crystal & space group & functional & remark & net moment [μB per atom] \\
\hline
LiCo₂O₃ & C2/m & HSE06 & - & 0.00 \\
U₂SbN₂ & I4/mmm & PBE & - & 0.60 \\
LuScCo₂Si₄ & Amm2 & r²SCAN & - & 0.00 \\
SrAu₂O₄ & I4₁/a & PBE & - & 0.00 \\
LiV₂F₅ & I4₁/amd & r²SCAN+U & - & 0.00 \\
V₅O₁₂ & Imm2 & r²SCAN+U & - & 0.00 \\
Ba₃CdTe₄ & I4̄3m & PBE & - & 0.00 \\
Mn₂NbN₃ & Cc & r²SCAN & - & 0.00 \\
ZnMnCl4 & Fdd2 & r²SCAN+U & - & 0.00 \\
β1-Cu3Al & Fm-3m & r²SCAN & - & 0.00 \\
GeB₄O₈ & C2/c & r²SCAN+rVV10 & - & 0.00 \\
Cr(OH)₂ & I4₁22 & r²SCAN & - & 0.00 \\
α-magnesium dihydride & P4₂/mnm & HSE06 & - & 0.00 \\
Ni₃O₄ & C2/m & r²SCAN & - & 0.00 \\
Ta₂WOs₃Si₃ & Ima2 & PBE & - & 0.00 \\
CsCoCrF6 & C2/m & r²SCAN+U & - & 0.00 \\
ordered Cs₀.₅Rb₀.₅InI₃ & Fm3̄m & r²SCAN+rVV10 & - & 0.00 \\
Cs₂Ag₂ZrTe₄ & P4₂/mcm & r²SCAN & - & 0.00 \\
HgIBr & P213 & r²SCAN+D4 & - & 0.00 \\
Ti2Ta3N6 & C2/m & r²SCAN & - & 0.00 \\
SrPtF₆ & R3̄ & r²SCAN & - & 0.00 \\
LiNb₃O₂N₂ & P6₃/mmc & r²SCAN & - & 0.00 \\
FeWN₂ & P6₃/mmc & r²SCAN & - & 0.00 \\
RbBF₄ (rubidium fluoroborate) & I4̄ & r²SCAN & - & 0.00 \\
ThO2 & P-62m & r²SCAN+rVV10 & - & 0.00 \\
FeTcF₆ & P1̄ & r²SCAN+U & - & 0.12 \\
AgInOCl₂ & Cmcm & r²SCAN+rVV10 & - & 0.00 \\
SmZn₃N₃ & R3m & r²SCAN & 4f moments left out & 0.00 \\
Ni2In-type strontium difluoride & P6₃/mmc & r²SCAN0 & - & 0.00 \\
CeWO3N & Cc & r²SCAN+rVV10 & the magnetic order is undecided & 0.17 \\
As (arsenic) & P2/m & r²SCAN & - & 0.00 \\
RaBa₂Ac₂Sb₂Se₃ & R3m & r²SCAN+rVV10 & - & 0.00 \\